First-principles data

formula; space group; case; functional; remark; result
cubic Cu3AsS4; #215; W substituting for As (WAs), 1/4 substitution; DFT-LDA; doubtful: it includes the strain energy of another functional's geometry; substitution energy -0.94 eV
trigonal In2Ti4CO; #164; B substituting for C (BC), 1/4 substitution; r2SCAN meta-GGA; -; density of states within about 0.4 eV of the Fermi level 0.580 states/eV per atom
tetragonal Ni2PtMo; #139; neutral Pt vacancy (VPt), 32-atom simulation cell; r2SCAN+rVV10; -; density of states within about 0.4 eV of the Fermi level 0.837 states/eV per atom
cubic GaRhV6; #200; -; r2SCAN meta-GGA; -; density of states within about 0.4 eV of the Fermi level 1.014 states/eV per atom
(110) tetragonal ZnScLa2 surface; #99; 7.5-Å-thick slab; r2SCAN meta-GGA; -; "mean distance to the nearest neighbour 3.025 Å; distance between the film's outermost nuclei 5.209 Å; shortest distance between two atoms 2.731 Å"
(100) tetragonal AlPt2MgBa surface; #119; 8.6-Å-thick slab; DFT-LDA; doubtful: it includes the strain energy of another functional's geometry; surface energy 1.23 J/m²
orthorhombic Sn2CuNi; #51; Li substituting for Ni (LiNi), 1/8 substitution; GAM; doubtful: it includes the strain energy of another functional's geometry; substitution energy 0.15 eV
tetragonal In8NiSc2; #123; neutral interstitial B atom (B_{i}), 33-atom simulation cell; r2SCAN+rVV10; -; density of states within about 0.4 eV of the Fermi level 0.371 states/eV per atom
cubic Sn2Pd3S2; #199; N substituting for S (NS), 1/8 substitution; DFT (PBEsol); -; density of states within about 0.4 eV of the Fermi level 0.357 states/eV per atom
orthorhombic NiZr2Si3; #69; Ta substituting for Zr (TaZr) (next to 2 Ni and 10 Si), 1/8 substitution; HSE12s+SOC; -; density of states within about 0.4 eV of the Fermi level 0.220 states/eV per atom
α-PbO2-type germanium dioxide; #60; Pd substituting for Ge (PdGe), 1/8 substitution; WC; doubtful: it includes the strain energy of another functional's geometry; substitution energy 4.21 eV
Ir5Ge7; I4mm; -; r2SCAN+rVV10; -; density of states within about 0.4 eV of the Fermi level 0.373 states/eV per atom